formula, space group, system, functional, remark, result
wurtzite-type ZnO with magnesium substituted on 66.7% of the cation sites, -, "-1% biaxially strained (0001) film, disorder represented by a single Mg32Zn16O48 SQS, concerted polarization flip through the flat-layered hexagonal structure", r²SCAN, the same calculation in r2SCAN+rVV10 missed its lab check; real films switch at far lower fields, intrinsic coercive field from the path's steepest slope (forward) 26.7 MV/cm; intrinsic coercive field from the path's steepest slope (backward) 26.7 MV/cm
B–hfac bond cleavage on Ru(0001) (BOC(CF3)(CHC(CF3)(O))* → hfac* + B*), -, hfac: hexafluoroacetylacetonate, r²SCAN+rVV10//rev-vdW-DF2, not checked against measurements, reaction energy (each species adsorbed separately) 0.38 eV
H2S adsorbed at the a-Si3N4 surface with 4.3 nm⁻² NH2 and 4.3 nm⁻² NH, -, "coverage 0.86 × 10¹⁴ cm⁻², molecular state", r²SCAN+rVV10, "one small patch, and a learned potential made the glass; the surface is metastable, as it has a lower form", "shortest hydrogen bond (S-H···N, from the adsorbate's H to the acceptor) 1.88 Å; largest change in S-H bond length on adsorption 0.045 Å"
a-Ga-Zn-O (cation ratio Ga:Zn = 2:1), -, "O atom (bonded to 3 Ga; 3.27 Å from the defect) at an O vacancy holding two H (charge +2; as one H on metal and a hydroxyl; the missing O was bonded to 3 Ga; nearest metals Ga at 1.6 Å, Ga at 2.0 Å, Ga at 2.3 Å, Zn at 3.1 Å and Ga at 3.2 Å)", LAK on r²SCAN geometries, such values missed their lab check; a learned potential made the glass, quadrupole coupling C_Q of ¹⁷O 4.64 MHz
"TiO2:Lu (rutile, 2 Lu_Ti + 1 V_O in 16 f.u.)", -, "space group P1, lowest-energy configuration sampled, fully relaxed at zero pressure, a ≤ b in the parent rutile frame", PBEsol on r²SCAN+rVV10 geometries, not checked against measurements; the rutile cell can't hold a distortion that may lower it, mean Born effective charge of Ti along a 5.64 e; mean Born effective charge of Ti along b 5.63 e; mean Born effective charge of Ti along c 6.77 e; mean Born effective charge of Lu along a 4.14 e; mean Born effective charge of Lu along b 4.13 e; mean Born effective charge of Lu along c 4.83 e
ferroelectric LiTaO3, -, zinc on the tantalum site (ZnTa), DD-RSH-CAM, -, transition level above valence band (+3/+2) 1.27 eV; transition level below conduction band (+3/+2) 5.35 eV; transition level above valence band (0/-3) 2.55 eV; transition level below conduction band (0/-3) 4.07 eV
corundum (Al2O3), -, "fluorine-hydrogen pair (F_O–H_i), charge 0, C1 symmetry, local vibrational mode: the highest of 3", r²SCAN, -, share of the mode's kinetic energy (on the defect's H) 0.97; angle of the motion from the c axis (for the defect's H) 41 degrees
pristine Co(0001), -, "S atom (bonded to 3 Co of the surface) of reacted H2S (split into S (on Co) and 2 × H (on Co)), surface coverage 1.19 nm⁻²", RPBE ΔSCF on r²SCAN+rVV10 geometries, other products may be lower, "core-level S 2p3/2 binding energy (from the Fermi level, calibrated to one measured line) 160.99 eV"
helium–tin neutral-atom pair in isolation, -, "lowest electronic state found, relative to the separated-atom limit", scalar-relativistic MP2, not checked against measurements, interaction energy (1.4 Å apart) 4.256 eV; interaction energy (1.5 Å apart) 2.898 eV; interaction energy (1.6 Å apart) 1.999 eV; interaction energy (1.8 Å apart) 0.975 eV; interaction energy (2 Å apart) 0.476 eV; interaction energy (2.2 Å apart) 0.223 eV
a-In-Ga-O (cation ratio In:Ga = 1:2), -, "Ga atom (bonded to 5 O; to 6 O without the defect; 2.46 Å from the defect) at an O vacancy (charge +2; the missing O was bonded to 2 In and 2 Ga; nearest metals In at 2.1 Å, Ga at 2.4 Å, Ga at 2.5 Å, In at 2.5 Å and Ga at 3.6 Å)", LAK on r²SCAN geometries, such values missed their lab check; a learned potential made the glass, quadrupole coupling C_Q of ⁷¹Ga 23.5 MHz
"HNMe2 adsorbed on hydroxylated rutile SnO2(110), with 4.7 terminal OH and 4.7 bridging OH per nm²", -, "coverage 0.78 × 10¹⁴ cm⁻², molecular state", r²SCAN+rVV10, -, deformation energy of the surface 0.21 eV; deformation energy of the adsorbate 0.01 eV; interaction energy of the deformed adsorbate and surface -0.93 eV; nonlocal dispersion term of the adsorption energy -0.21 eV
gas-phase reaction TiCl3(Me-amd) → TiCl3 + Me-amd, -, "Me-amd: N,N'-dimethylacetamidinato", a collision-limit estimate on PBE0-D3(BJ), not checked against measurements, log10 of an upper bound on the high-pressure rate constant in s⁻¹ (200 °C) -17.7; log10 of an upper bound on the high-pressure rate constant in s⁻¹ (300 °C) -11.2; log10 of an upper bound on the high-pressure rate constant in s⁻¹ (400 °C) -6.7
Si-I, -, "substitutional selenium dopant (SeSi), charge +1, spin 1/2, about Td symmetry, nucleus: Si with 4 Si at 2.35 to 2.36 Å, 3.71 Å from the atom with the most spin, mean of 12 alike", HSE06, the isotropic part lacks core polarization, isotropic ²⁹Si hyperfine coupling a -9.34 MHz; axial ²⁹Si hyperfine coupling b (A∥ = a + 2b) -0.56 MHz
a-InGaZnO4 obtained at a quenching rate of 270 K ps⁻¹, -, "In atom (bonded to 5 O; to 6 O without the defect; 3.53 Å from the defect) at interstitial H (charge -1; as a hydroxyl; nearest metals Zn at 2.6 Å, Zn at 2.7 Å, Zn at 2.8 Å, In at 2.9 Å and In at 3.3 Å)", LAK on r²SCAN geometries, "such values missed their lab check, which had only other elements; a learned potential made the glass; metals trap two of the electrons, and in HSE06 such forms are almost never as stable as charge +1; includes a lasting rearrangement of the glass", quadrupole coupling C_Q of ¹¹⁵In -306 MHz
wurtzite GaN, P63mc, "Nb on Ga's site, charge +2, no free-carrier scattering, averaged over directions", r²SCAN + T-matrix and Boltzmann transport, this method missed its lab check on dopants that give free carriers; the defect's scattering is probably a little low, lattice thermal conductivity at 300 K (1e17 defects/cm³) 240 W/(m K); lattice thermal conductivity at 300 K (1e18 defects/cm³) 239 W/(m K); lattice thermal conductivity at 300 K (1e19 defects/cm³) 224 W/(m K); lattice thermal conductivity at 300 K (1e20 defects/cm³) 155 W/(m K); lattice thermal conductivity at 300 K (1e21 defects/cm³) 65.3 W/(m K)
gas-phase dissociative electron attachment e⁻ + CuCp(PMe3) → Cu(PMe3) + Cp⁻, -, -, B2GP-PLYP-D3(BJ)//ωB97X-D3(BJ), not checked against measurements, thermochemical threshold energy at 0 K 2.06 eV